Calculations on oxygen vacancy (V_O) in low-density amorphous InGaZnO4 (ρ = 5.24 g/cm³) (168-atom supercell, sample 3) with HSE06 (relaxed in HSE06) + transition-state theory with r²SCAN prefactors (remark: a learned potential made the glass; not checked against measurements; corrected for the glass's own relaxation) yield an activation energy of the defect's diffusivity at charge +2, 100 to 400 °C of 1.61 eV and a log10 of the diffusion pre-exponential factor D_0 in cm²/s, charge state +2, 100 to 400 °C of -0.1.
Calculations on H_i in a-Sn-Zn-O (Sn:Zn = 1:1) (155-atom supercell, sample 6) with HISS + transition-state theory with r²SCAN prefactors (remark: a learned potential made the glass; the activation energy is too high, to judge by measurements on In-Ga-Zn oxides) yield an activation energy of the defect's diffusivity at charge +1, 100 to 400 °C of 1.24 eV and a log10 of the diffusion pre-exponential factor D_0 in cm²/s, charge state +1, 100 to 400 °C of -1.1.
Calculations on H_i in a-In-Ti-O (In:Ti = 5:1) (155-atom supercell, sample 5) with HISS + transition-state theory with r²SCAN prefactors (remark: a learned potential made the glass; the activation energy is too high, to judge by measurements on In-Ga-Zn oxides) yield an activation energy of the defect's diffusivity at charge +1, 100 to 400 °C of 1.31 eV and a log10 of the diffusion pre-exponential factor D_0 in cm²/s, charge state +1, 100 to 400 °C of -0.8.
Calculations on interstitial hydrogen in amorphous indium tin zinc oxide (In:Sn:Zn = 3:1:2) (145-atom supercell, sample 5) with HSE06 + transition-state theory with r²SCAN prefactors (remark: a learned potential made the glass; the activation energy is too high, to judge by measurements on In-Ga-Zn oxides) yield an activation energy of the defect's diffusivity at charge +1, 100 to 400 °C of 1.10 eV and a log10 of the diffusion pre-exponential factor D_0 in cm²/s, charge state +1, 100 to 400 °C of -2.8.
Calculations on H_i in a-In-Ge-O (In:Ge = 5:1) (averaged over samples) with HISS + transition-state theory with r²SCAN prefactors (remark: a learned potential made the glass; the activation energy is too high, to judge by measurements on In-Ga-Zn oxides) yield an activation energy of the defect's diffusivity at charge +1, 100 to 400 °C of 1.18 eV.
With HISS + transition-state theory with r²SCAN prefactors, we obtain for an O vacancy in amorphous In-Zn oxide (In:Zn = 5:1) (174-atom sample no. 2) (remark: a learned potential made the glass; not checked against measurements) an activation energy of the defect's diffusivity at charge +2, 100 to 400 °C of 1.09 eV and a log10 of the diffusion pre-exponential factor D_0 in cm²/s, charge state +2, 100 to 400 °C of -0.9.
Calculations on interstitial H in non-crystalline In2O3 (180-atom supercell, sample 3) with r²SCAN + transition-state theory (remark: a learned potential made the glass; the activation energy is too high, to judge by measurements) yield an activation energy of the defect's diffusivity at charge +1, 100 to 400 °C of 1.16 eV and a log10 of the diffusion pre-exponential factor D_0 in cm²/s, charge state +1, 100 to 400 °C of -2.4.